Simulation summary

[r²SCAN] hexagonal Nb2NiZn3 (P63/mmc): C11 = 288 GPa, C12 = 102 GPa, C13 = 112 GPa, C33 = 287 GPa, C44 = 100 GPa
[r²SCAN] Sr2YNbO6 (C2/m): C44 = 65.9 GPa, C55 = 86.3 GPa, C66 = 53.0 GPa, C15 = 6.0 GPa, C25 = -16.2 GPa, C35 = -20.9 GPa
[r²SCAN] monoclinic Y4AsPS2 (P2/m): C44 = 76.8 GPa, C55 = 75.7 GPa, C66 = 61.3 GPa, C15 = -24.1 GPa, C25 = 21.7 GPa, C35 = -0.3 GPa
[r²SCAN] tetragonal Ca2MgRh3As4 (P-4m2): C11 = 125 GPa, C12 = 83.6 GPa, C13 = 93.4 GPa, C33 = 147 GPa, C44 = 36.0 GPa, C66 = 21.9 GPa
[r²SCAN] tetragonal Co4Al (I4/m): C16 = -67.5 GPa
[r²SCAN] monoclinic Mn3Sc3S8 (C2/m): C11 = 114 GPa, C12 = 54.7 GPa, C13 = 50.6 GPa, C22 = 122 GPa, C23 = 51.1 GPa, C33 = 126 GPa
[r2SCAN+U] triclinic Zn2Co3O8 (P-1): C45 = -3.1 GPa, C46 = 6.3 GPa, C56 = 30.6 GPa
[r²SCAN] tetragonal PdCu3Al4 (P4/mmm): C11 = 173 GPa, C12 = 119 GPa, C13 = 130 GPa, C33 = 196 GPa, C44 = 109 GPa, C66 = 62.5 GPa
[r2SCAN+rVV10] orthorhombic BaLaAgSe3 (Cmcm): C44 = 6.3 GPa, C55 = 25.7 GPa, C66 = 35.0 GPa
[r²SCAN] Y2Pt3GaSi4 (P-4m2): C11 = 204 GPa, C12 = 92.2 GPa, C13 = 140 GPa, C33 = 203 GPa, C66 = 44.7 GPa
[r²SCAN] monoclinic Ca2AgScSe4 (P2/m): C44 = 28.3 GPa, C55 = 29.3 GPa, C66 = 35.1 GPa, C15 = -7.0 GPa, C25 = 4.3 GPa, C35 = 0.7 GPa
[r2SCAN+U] Mg2Mn2Ta2O9 (P-3c1): C11 = 276 GPa, C12 = 126 GPa, C13 = 97.8 GPa, C33 = 262 GPa, C44 = 58.0 GPa, C14 = -11.6 GPa
[r²SCAN] monoclinic Ba3RhAu (P21/m): C44 = 11.8 GPa, C55 = 9.1 GPa, C66 = 10.6 GPa, C15 = -2.7 GPa, C25 = 0.2 GPa, C35 = -5.9 GPa
[r²SCAN] tetragonal ScNiIrSi3 (I4/mmm): C11 = 297 GPa, C12 = 82.6 GPa, C13 = 109 GPa, C33 = 329 GPa, C44 = 85.1 GPa, C66 = 103 GPa
[r²SCAN] hexagonal ZrCu2Zn (P63/mmc): C11 = 213 GPa, C12 = 104 GPa, C13 = 85.2 GPa, C33 = 239 GPa, C44 = 50.0 GPa
[r²SCAN] rhombohedral Mn2AlCr3Se8 (R-3m): C11 = 120 GPa, C12 = 55.2 GPa, C13 = 47.5 GPa, C33 = 126 GPa, C44 = 27.4 GPa, C14 = 8.4 GPa